Simulation summary

low-density amorphous InGaZnO$_{4}$ (5.24 g/cm³), In atom (bonded to 4 O; to 5 O without the defect; 2.23 Å from the defect) at an O vacancy (charge +2; the missing O was bonded to 1 In and 3 Zn; nearest metals In at 2.2 Å, Zn at 2.3 Å, Zn at 2.4 Å, Zn at 2.5 Å and Ga at 3.6 Å); LAK on r2SCAN geometries (remark: such values missed their lab check, which had only other elements; a learned potential made the glass; includes a lasting rearrangement of the glass); ¹¹⁵In NMR quadrupolar coupling parameter C_Q 172 MHz